DFT results

## bare (110) face of RuAl, surface Ru atom (bonded to H, 6 Al and 4 Ru; level with the adsorbate-free surface's top heavy atom) beside reacted SiH2I2 (split into SiH (on Ru), H (on Ru), I (on Ru) and I (on Al and Ru)), surface coverage 1.00 nm⁻²
r²SCAN on r²SCAN+rVV10 geometries results
remark: other products may be lower
ground-state Bader charge of Ru: -1.61 e
Ru Bader charge (core-hole state, incl. hole charge): -1.48 e